{"compound": "HfTiNbIn", "space_group": "P4mm", "method": "HSE06", "formation energy [eV atom⁻¹]": -0.17}
{"compound": "1T-chromium ditelluride", "method": "LDA", "formation energy [eV atom⁻¹]": -0.10}
{"compound": "Sr₂Pt₂GaGe", "space_group": "P4mm", "method": "r²SCAN", "formation energy [eV atom⁻¹]": -0.77}
{"compound": "Ti2TaNb3", "space_group": "Cmmm", "method": "PET-OMAD-S (machine-learned potential)", "formation energy [eV atom⁻¹]": 0.04}
{"compound": "BaSrPdGa", "space_group": "R3m", "method": "PBEsol", "formation energy [eV atom⁻¹]": -0.52}
{"compound": "Zn₂GeSiSb₄", "space_group": "I4̄", "method": "LDA", "formation energy [eV atom⁻¹]": 0.03}
{"compound": "Be₂SiGeP₃Sb", "space_group": "P1", "method": "HSE06", "formation energy [eV atom⁻¹]": -0.25}
{"compound": "Cu₃AuN", "space_group": "Pm3̄m", "method": "HSE06", "formation energy [eV atom⁻¹]": 0.23}
{"compound": "Ba₃TiSn₂O₉", "space_group": "P3̄m1", "method": "optB88-vdW", "remark": "doubtful: it includes the strain energy of another functional's geometry", "formation energy [eV atom⁻¹]": -2.84}
{"compound": "YAl₂B₂N₅", "space_group": "Imm2", "method": "HSE06", "formation energy [eV atom⁻¹]": -0.92}
{"compound": "ZnTa₃B₈", "space_group": "P6/mmm", "method": "HSE06", "formation energy [eV atom⁻¹]": -0.48}
{"compound": "RbOsF₆", "space_group": "R3̄m", "method": "r²SCAN", "formation energy [eV atom⁻¹]": -2.42}
{"compound": "Ge₄Sn₃C", "space_group": "Pm", "method": "MACE-MPA-0 (machine-learned potential)", "formation energy [eV atom⁻¹]": 0.28}
{"compound": "TaV₄CN₄", "space_group": "P3m1", "method": "HSE06", "remark": "doubtful: it includes the strain energy of another functional's geometry", "formation energy [eV atom⁻¹]": -1.04}
{"compound": "AlBrI₂", "space_group": "Cm", "method": "RPA@r2SCAN", "formation energy [eV atom⁻¹]": -1.13}
{"compound": "Mg₂GeSiP₄", "space_group": "I4̄", "method": "PBEsol", "formation energy [eV atom⁻¹]": -0.36}